Computed values

compound, space group, method, theoretical band gap [eV], measured
BST 50/50, P4/mmm, GGA-PBEsol, 1.81, "Ba0.5Sr0.5TiO3 (alloy, Pm-3m): optical gap 3.05 eV (film, spin-coated at 5500 rpm on Si, annealed at 850 C, Tauc plot from reflectance)"